Computed values

Crystal & Case & Functional & Remark & Quadrupole coupling C_Q of ¹⁷O [MHz] \\
\hline
am-InGaZnO$_4$ & O atom (bonded to 1 In, 1 Ga and 1 Zn; to 2 In, 1 Ga and 1 Zn without the defect; 3.05 Å from the defect) at interstitial H (charge -1; as a hydroxyl; nearest metals Zn at 2.3 Å, Zn at 2.5 Å, Zn at 2.6 Å, In at 2.7 Å and Ga at 3.3 Å) & HSE06 on r2SCAN geometries & such values missed their lab check; a learned potential made the glass; it may ionize in a larger cell; metals trap two of the electrons, and in HSE06 such forms are almost never as stable as charge +1 & 5.38 \\